Calculated properties

TaB in No. 63, under biaxial strain of +1% in the (001) plane | DFT-HSE06 | average DOS within approximately ±0.2 eV of the Fermi level 0.187 states/eV per atom | average vF 7.405 10⁵ m/s